Calculated properties

With transition-state theory on HSE06-D3(BJ)//r2SCAN+rVV10, we obtain for the reaction O-H* + Ge2H6 → O-GeH3* + GeH4 on amorphous HfO2 surface with an OH density of 6.7 nm⁻² (1.19 nm² surface unit cell, gas-phase pressure of 10 Pa) (remark: not checked against measurements; one patch of a glass that a learned potential made) an Arrhenius activation energy of the gaseous product's desorption step, 250 °C of 0.45 eV and a log10(k_des/s⁻¹) of the gaseous product at 250 °C of 9.7. Calculations on tricarbonyl(cycloheptatriene)molybdenum adsorbed on a full inhibitor layer of pyridine (bound by pyridine → C5H4N* + ½ H2; 4.7 per nm²) on bare W(110) surface (1.48 nm² supercell) with transition-state theory on r2SCAN+rVV10 (remark: not checked against measurements; with estimated vibrations) yield an Arrhenius activation energy for molecular desorption (250 °C) of 0.51 eV, a base-10 logarithm of the Arrhenius A factor for non-dissociative desorption in s⁻¹ at 250 °C of 17.9, a log10 k_des (k_des in s⁻¹) for desorption of the intact molecule at 150 °C of 11.8 and a log10 k_des (k_des in s⁻¹) for desorption of the intact molecule at 250 °C of 13.0. Calculations on tricarbonyl(trimethylenemethane)ruthenium adsorbed on a full inhibitor layer of (dimethylamino)trimethylsilane (bound by SiMe3(NMe2) → SiC3H9* + C2H6N*; 1.1 per nm²), less one molecule per cell, on O-precovered Ru(0001) (θ = 0.25 ML, hcp hollows, 2×2 structure) (1.76 nm² supercell) with transition-state theory on optB88-vdW//r2SCAN+rVV10 (remark: not checked against measurements; with estimated vibrations) yield an Arrhenius activation energy for molecular desorption (250 °C) of 2.38 eV, a log10 k_des (k_des in s⁻¹) for desorption of the intact molecule at 150 °C of -7.6, a log10 k_des (k_des in s⁻¹) for desorption of the intact molecule at 250 °C of -2.2 and a log10 k_des (k_des in s⁻¹) for desorption of the intact molecule at 350 °C of 1.5. With r2SCAN+rVV10, we obtain for the reaction O-H* + HfCl4 → O-HfCl3* + HCl at a full inhibitor layer of (dimethylamino)trimethylsilane (bound by SiMe3(NMe2) + H* → SiC3H9* + C2H7N; 2.5 per nm²), less one molecule per cell, on α-cristobalite SiO2(101) slab terminated by single silanols at a coverage of 4.9 nm⁻² (1.63 nm² supercell) (remark: not checked against measurements) an overall reaction energy, separated reactants to separated products of -0.16 eV. With transition-state theory on optB88-vdW//r2SCAN+rVV10, we obtain for WOCl4 adsorbed on a full inhibitor layer of aniline (bound by aniline → C6H6N* + ½ H2; 4.5 per nm²), less one molecule per cell, on bare TiN(100) slab (1.78 nm² supercell) (remark: not checked against measurements; with estimated vibrations) an Arrhenius activation energy for molecular desorption (400 °C) of 3.23 eV, a log10 k_des (k_des in s⁻¹) for desorption of the intact molecule at 250 °C of -12.4, a log10 k_des (k_des in s⁻¹) for desorption of the intact molecule at 400 °C of -5.4 and a log10 k_des (k_des in s⁻¹) for desorption of the intact molecule at 550 °C of -1.0. With rev-vdW-DF2//r2SCAN+rVV10, we obtain for the reaction [C4H9S]* + Ru(dmpd)2 → dmpd* + [C4H9S]Ru(dmpd) (Ru(dmpd)2 = bis(2,4-dimethylpentadienyl)ruthenium) at a full inhibitor layer of butanethiol (bound by BuSH → C4H9S* + ½ H2; 6.1 per nm²) on bare Cu(111) surface (1.48 nm² supercell) (remark: not checked against measurements; a surface atom is drawn up, over an unknown barrier; an inhibitor lifts off the surface, over an unknown barrier; from a constrained structure, not a true saddle; includes a rearrangement of the surface) a transition-state energy relative to the separated reactants of 3.18 eV and an activation barrier relative to the adsorbed state of 3.56 eV. With transition-state theory on optB88-vdW//r2SCAN+rVV10, we obtain for the reaction O-H* + Ru(dmpd)2 → O-Ru(dmpd)* + Hdmpd (Ru(dmpd)2 = bis(2,4-dimethylpentadienyl)ruthenium) on amorphous Al2O3 surface with an OH density of 7.2 nm⁻² (2.22 nm² surface unit cell, gas-phase pressure of 10 Pa) (remark: r2SCAN+rVV10 missed its lab check on sticking probabilities; a lower path may exist; one patch of a glass that a learned potential made; the saddle may be that of another motion; the slab has a lower form) a log10 of the net turnover frequency in s⁻¹ at 150 °C, neglecting competing reactions of -2.2, a log10 of the net turnover frequency in s⁻¹ at 250 °C, neglecting competing reactions of -1.7, a log10 of the net turnover frequency in s⁻¹ at 350 °C, neglecting competing reactions of -1.7 and a log10 of the net turnover frequency in s⁻¹ at 450 °C, neglecting competing reactions of -1.7. With r2SCAN+rVV10, we obtain for the reaction Ru(tmm)(CO)3 → Ru(tmm)(CO)2* + CO (Ru(tmm)(CO)3 = tricarbonyl(trimethylenemethane)ruthenium) at a full inhibitor layer of 3-hexyne (bound by hexyne + H* → C6H11*; 2.8 per nm²), less one molecule per cell, on wurtzite CoO(0001) with 5.7 bridging OH per nm² (a model of cobalt's native oxide) (1.40 nm² cell) (remark: not checked against measurements; an unconfirmed saddle) a transition-state energy relative to the separated reactants of 1.02 eV, an activation barrier relative to the adsorbed state of 1.73 eV and an inhibitor-induced shift in transition-state energy (inhibited minus uninhibited surface, each at its best site) of 0.33 eV.